compound; case; theory; remark; result
isolated system of one neutral hydrogen atom and one neutral strontium atom; lowest-energy electronic solution found, head-on encounter, energy as ECM; scalar-relativistic CCSD(T); "not checked against measurements; less sure, as one determinant describes the pair poorly"; minimum internuclear distance at a collision energy of 30 eV 0.775 Å
isolated system of one neutral sulfur atom and one neutral arsenic atom; lowest-energy electronic solution found, head-on encounter, energy as ECM; scalar-relativistic ωB97M-V; not checked against measurements; "minimum internuclear distance at a collision energy of 1000 eV 0.509 Å; minimum internuclear distance at a collision energy of 3000 eV 0.3355 Å"
isolated system of one neutral chlorine atom and one neutral cadmium atom; lowest-energy electronic solution found, head-on encounter, energy as ECM; scalar-relativistic r2SCAN; not checked against measurements; "minimum internuclear distance at a collision energy of 1000 eV 0.572 Å; minimum internuclear distance at a collision energy of 3000 eV 0.3885 Å"
isolated system of one neutral scandium atom and one neutral ruthenium atom; lowest-energy electronic solution found, head-on encounter, energy as ECM; scalar-relativistic CCSD(T); not checked against measurements; "minimum internuclear distance at a collision energy of 10 eV 1.380 Å; minimum internuclear distance at a collision energy of 30 eV 1.223 Å; minimum internuclear distance at a collision energy of 100 eV 1.004 Å; minimum internuclear distance at a collision energy of 300 eV 0.800 Å; minimum internuclear distance at a collision energy of 1000 eV 0.583 Å; minimum internuclear distance at a collision energy of 3000 eV 0.400 Å"
isolated system of one neutral potassium atom and one neutral manganese atom; lowest-energy electronic solution found, head-on encounter, energy as ECM; scalar-relativistic CCSD(T); not checked against measurements; "minimum internuclear distance at a collision energy of 1 eV 2.604 Å; minimum internuclear distance at a collision energy of 10 eV 1.549 Å; minimum internuclear distance at a collision energy of 30 eV 1.229 Å; minimum internuclear distance at a collision energy of 100 eV 0.923 Å; minimum internuclear distance at a collision energy of 300 eV 0.698 Å; minimum internuclear distance at a collision energy of 1000 eV 0.4873 Å"
an isolated pair of neutral Pd and Ta atoms; lowest electronic state found, head-on collision, by centre-of-mass energy; scalar-relativistic LDA; not checked against measurements; "minimum internuclear distance at a collision energy of 300 eV 0.945 Å; minimum internuclear distance at a collision energy of 1000 eV 0.720 Å; minimum internuclear distance at a collision energy of 3000 eV 0.531 Å"
isolated system of one neutral phosphorus atom and one neutral vanadium atom; lowest-energy electronic solution found, head-on encounter, energy as ECM; scalar-relativistic ωB97M-V; not checked against measurements; "minimum internuclear distance at a collision energy of 1 eV 1.631 Å; minimum internuclear distance at a collision energy of 3 eV 1.551 Å; minimum internuclear distance at a collision energy of 10 eV 1.387 Å; minimum internuclear distance at a collision energy of 30 eV 1.165 Å; minimum internuclear distance at a collision energy of 100 eV 0.916 Å; minimum internuclear distance at a collision energy of 300 eV 0.688 Å"
isolated system of one neutral nickel atom and one neutral ruthenium atom; lowest-energy electronic solution found, head-on encounter, energy as ECM; scalar-relativistic PBE0; not checked against measurements; "minimum internuclear distance at a collision energy of 1 eV 1.708 Å; minimum internuclear distance at a collision energy of 3 eV 1.626 Å; minimum internuclear distance at a collision energy of 10 eV 1.452 Å; minimum internuclear distance at a collision energy of 30 eV 1.254 Å; minimum internuclear distance at a collision energy of 100 eV 1.020 Å; minimum internuclear distance at a collision energy of 300 eV 0.807 Å"